DFT results

Task: estimate the r²SCAN result for interstitial F near the a-Al2O3/a-InGaZn4O7 interface (5.3 Å into the amorphous Al2O3 from interface 1, bonded to 2 Al at charge +1, bonded to 1 Al at charge -1) (remark: one site in one model; a metastable level in HSE06; the glass itself may hold the carrier; includes a wider rearrangement of the stack; its depth differs with its charge; the same calculation in HSE06 missed its lab check).
Answer: ε(0/-1) − E_VBM, a-InGaZn4O7 0.13 eV

Q: What does r²SCAN give for an O vacancy near the interface of amorphous HfO2 on amorphous InGaZn4O7 (1.8 Å into the amorphous InGaZn4O7 from interface 1) (remark: one site in one model; one charge is only metastable; the glass itself may hold the carrier; a lower structure may be missing; the same calculation in HSE06 missed its lab check)?
A: The ε(+2/0) − E_VBM, a-InGaZn4O7 is 2.17 eV.